Calculated properties

When Cd2ScSbO6 (R3) is calculated with r²SCAN + spin-orbit coupling, the valence-band spin splitting is 9 meV, the valence-band spin-splitting constant is 0.08 eV Å and the CB spin splitting is 0.00 meV. We ran r²SCAN + spin-orbit coupling on CsRbSrF4 (I4mm) and found that its valence-band spin splitting is 6 meV and its CB spin splitting is 0.00 meV. We ran r²SCAN + spin-orbit coupling on Rb2AuTaS4 (Fddd) and found that its valence-band spin splitting is 0.00 meV, its valence-band spin-splitting constant is 0.00 eV Å, its CB spin splitting is 0.00 meV and its spin-splitting strength α in the conduction band is 0.00 eV Å. We ran r²SCAN + spin-orbit coupling on C14H12N2O8 (P-1) and found that its valence-band spin splitting is 0.00 meV, its valence-band spin-splitting constant is 0.00 eV Å, its CB spin splitting is 0.00 meV and its spin-splitting strength α in the conduction band is 0.00 eV Å. We ran r²SCAN + spin-orbit coupling on GePoO4 (I4_1/amd) and found that its valence-band spin splitting is 0.00 meV, its valence-band spin-splitting constant is 0.00 eV Å, its CB spin splitting is 0.00 meV and its spin-splitting strength α in the conduction band is 0.00 eV Å. We ran r²SCAN + spin-orbit coupling on Cu2ZrSn2S5 (C2/m) and found that its valence-band spin splitting is 0.00 meV, its valence-band spin-splitting constant is 0.00 eV Å, its CB spin splitting is 0.00 meV and its spin-splitting strength α in the conduction band is 0.00 eV Å. We ran r²SCAN + spin-orbit coupling on Zn2VO3(PO4) (Cm) and found that its valence-band spin splitting is 0.00 meV and its CB spin splitting is 0.00 meV. We ran r²SCAN + spin-orbit coupling on C8H13Br2NO4 (P2_1) and found that its valence-band spin splitting is 15 meV, its valence-band spin-splitting constant is 0.07 eV Å and its CB spin splitting is 0.00 meV. We ran r²SCAN + spin-orbit coupling on RbNa2LiCl4 (Cmcm) and found that its valence-band spin splitting is 0.00 meV, its valence-band spin-splitting constant is 0.00 eV Å, its CB spin splitting is 0.00 meV and its spin-splitting strength α in the conduction band is 0.00 eV Å. We ran r²SCAN + spin-orbit coupling on K3La3ZrO8 (R-3m) and found that its valence-band spin splitting is 0.00 meV, its valence-band spin-splitting constant is 0.00 eV Å, its CB spin splitting is 0.00 meV and its spin-splitting strength α in the conduction band is 0.00 eV Å. We ran r²SCAN + spin-orbit coupling on Ca4PCl5 (C2/m) and found that its valence-band spin splitting is 0.00 meV, its valence-band spin-splitting constant is 0.00 eV Å, its CB spin splitting is 0.00 meV and its spin-splitting strength α in the conduction band is 0.00 eV Å. When NaLiInF5 (C2/c) is calculated with r²SCAN + spin-orbit coupling, the valence-band spin splitting is 0.00 meV, the valence-band spin-splitting constant is 0.00 eV Å, the CB spin splitting is 0.00 meV and the spin-splitting strength α in the conduction band is 0.00 eV Å. We ran r²SCAN + spin-orbit coupling on ZnIn2TeS3 (P1) and found that its valence-band spin splitting is 9 meV, its valence-band spin-splitting constant is 0.27 eV Å, its CB spin splitting is 7 meV and its spin-splitting strength α in the conduction band is 0.39 eV Å. When C12H18O2S (P-1) is calculated with r²SCAN + spin-orbit coupling, the valence-band spin splitting is 0.00 meV, the valence-band spin-splitting constant is 0.00 eV Å, the CB spin splitting is 0.00 meV and the spin-splitting strength α in the conduction band is 0.00 eV Å. We ran r²SCAN + spin-orbit coupling on Li4TlBr5 (P3m1) and found that its valence-band spin splitting is 120 meV, its CB spin splitting is 28 meV and its spin-splitting strength α in the conduction band is 0.34 eV Å. We ran r²SCAN + spin-orbit coupling on NH4CH2NS2 (Cc) and found that its valence-band spin splitting is 3 meV and its CB spin splitting is 0.00 meV. We ran r²SCAN + spin-orbit coupling on tetragonal zircon BiVO4 (I4_1/amd) and found that its valence-band spin splitting is 0.00 meV, its valence-band spin-splitting constant is 0.00 eV Å, its CB spin splitting is 0.00 meV and its spin-splitting strength α in the conduction band is 0.00 eV Å. When LaAg(SeO4)2 (P-1) is calculated with r²SCAN + spin-orbit coupling, the valence-band spin splitting is 0.00 meV, the valence-band spin-splitting constant is 0.00 eV Å, the CB spin splitting is 0.00 meV and the spin-splitting strength α in the conduction band is 0.00 eV Å. When C5H6BiCl4N (Cc) is calculated with r²SCAN + spin-orbit coupling, the valence-band spin splitting is 0.00 meV, the CB spin splitting is 24 meV and the spin-splitting strength α in the conduction band is 0.21 eV Å. We ran r²SCAN + spin-orbit coupling on PtSeS (R-3m) and found that its valence-band spin splitting is 0.00 meV, its valence-band spin-splitting constant is 0.00 eV Å, its CB spin splitting is 0.00 meV and its spin-splitting strength α in the conduction band is 0.00 eV Å. When C8H18I4Si2 (P-1) is calculated with r²SCAN + spin-orbit coupling, the valence-band spin splitting is 0.00 meV, the valence-band spin-splitting constant is 0.00 eV Å, the CB spin splitting is 0.00 meV and the spin-splitting strength α in the conduction band is 0.00 eV Å. We ran r²SCAN + spin-orbit coupling on NaMgSbS3 (P2_1/m) and found that its valence-band spin splitting is 0.00 meV, its valence-band spin-splitting constant is 0.00 eV Å, its CB spin splitting is 0.00 meV and its spin-splitting strength α in the conduction band is 0.00 eV Å. We ran r²SCAN + spin-orbit coupling on CsK2Au3P2 (R-3m) and found that its valence-band spin splitting is 0.00 meV, its valence-band spin-splitting constant is 0.00 eV Å, its CB spin splitting is 0.00 meV and its spin-splitting strength α in the conduction band is 0.00 eV Å. When Li2W2O7 (P-1) is calculated with r²SCAN + spin-orbit coupling, the valence-band spin splitting is 0.00 meV, the valence-band spin-splitting constant is 0.00 eV Å, the CB spin splitting is 0.00 meV and the spin-splitting strength α in the conduction band is 0.00 eV Å.